1. Mo(cht)(CO)2*-decorated amorphous HfO2 (6.7 OH per nm²), made by Mo(cht)(CO)3 → Mo(cht)(CO)2* + CO, reaction Mo(cht)(CO)2* + H2 → Mo(cht)(CO)2(H2) (which leaves the surface), slab cell with a surface area of 1.19 nm²: ωB97M-V//r²SCAN+rVV10 (remark: not checked against measurements; one patch of a glass that a learned potential made; the precursor's own reaction is doubtful; the reference surface relaxed to a lower form; the surface rearranged as it relaxed) ΔE_r for forming the adsorbed products from the non-interacting reactants 0.11 eV, reaction energy from the separated reactants to the separated products 1.19 eV, gaseous product desorption energy 1.08 eV